## AuAg2RhBa6 in P2_1/c, monoclinic
r²SCAN results
volume: 41 Å³/atom

## MgGa2Te2Se2 in P1
r²SCAN+rVV10 results
volume: 28 Å³/atom

## In2Y6C in Fm-3m, cubic
r²SCAN results
volume: 26 Å³/atom

## In5Pd13 in C2/m, monoclinic
r²SCAN results
volume: 16 Å³/atom

## Fe2MnMgC in P4/mmm, tetragonal
r²SCAN results
volume: 12 Å³/atom

## Zn15Au2La2 in R-3m, rhombohedral
r²SCAN results
volume: 17 Å³/atom

## Sn2Ni7SiP2 in I4/mmm, tetragonal
r²SCAN results
volume: 14 Å³/atom

## Ta4VTe4 in Pbam
r²SCAN+rVV10 results
volume: 27 Å³/atom

## Ag8Zn2Sn in C2/m
r²SCAN results
volume: 18 Å³/atom

## PtPd6Fe in P4/mmm, tetragonal
r²SCAN results
volume: 15 Å³/atom

## LaYFe2Si4 in Pm
r²SCAN results
volume: 17 Å³/atom

## V-phase Ni4Nb4Si7
r²SCAN results
volume: 13 Å³/atom

## BiDy3O7 in Cmcm, orthorhombic
r²SCAN results
volume: 14 Å³/atom

## C8H16N2O6S in C2/c, monoclinic
r²SCAN+rVV10 results
volume: 9 Å³/atom

## Sn8MnY4 in Pmm2, orthorhombic
r²SCAN results
volume: 26 Å³/atom

## SrNiAs2 in Cmcm
r²SCAN results
volume: 20 Å³/atom